We ran r²SCAN ΔSCF on r²SCAN+rVV10 geometries on a surface O atom (bonded to Si, and to Hf of the adsorbate; 0.3 Å below the adsorbate-free surface's top heavy atom) beside the adsorbed product of the step O-Hf(C5H5)(NMe2)2* + H2S → O-Hf(C5H5)(NMe2)(SH)* + HNMe2 (earlier: HfCp(NMe2)3 binds at O-H and loses NMe2 as HNMe2) on α-cristobalite SiO2(101) surface with 4.9 single silanol groups per nm² (adsorbate coverage of 0.61 per nm²) (remark: its lab check passed, but had no case like this; the product may have lower forms) and found that its O 1s XPS binding energy referred to the vacuum level of the surface before adsorption and calibrated to a single measured peak is 536.70 eV, its O 1s binding energy shift relative to the substrate peak is -1.27 eV, its initial-state term of ΔEB(O 1s) relative to the substrate line is -0.52 eV and its final-state relaxation term in BE(O 1s) − BE(substrate O 1s) is -0.75 eV.
When a surface O atom (bonded to 2 Hf, and to Hf of the adsorbate; level with the adsorbate-free surface's top heavy atom) beside intact adsorbed HfCl4 on bare monoclinic HfO2(-111) (coverage 0.76 per nm²) is calculated with HSE06 ΔSCF on r²SCAN+rVV10 geometries (remark: its lab check passed, but had no case like this; partly dissociated, with a bond stretched by over 18%), the O 1s XPS binding energy referred to the vacuum level of the surface before adsorption and calibrated to a single measured peak is 535.63 eV and the O 1s binding energy shift relative to the substrate peak is 0.15 eV.
We ran PBEsol ΔSCF on r²SCAN+rVV10 geometries on a surface O atom (bonded to H and Al, and to Hf of the adsorbate; 0.5 Å below the adsorbate-free surface's top heavy atom) beside reacted Hf(NEtMe)4 (turned into C12H33HfN4 (with H from the slab, on O)) on amorphous Al2O3 with 7.2 OH per nm² (coverage 0.45 per nm²) (remark: its lab check passed, but had no case like this; one small patch, and a learned potential made the glass; the surface is metastable, as it has a lower form; other products may be lower) and found that its O 1s XPS binding energy referred to the vacuum level of the surface before adsorption and calibrated to a single measured peak is 537.00 eV and its O 1s binding energy shift relative to the substrate peak is 0.95 eV.